Calculated properties

Within r2SCAN with independent particles and r2SCAN's gap, Li2Cd3SiAs4 (P-42m, No. 111) is found to have an independent-particle electronic dielectric constant of 11.50 and a spread in the absorption edge across light polarizations of 0.09 eV.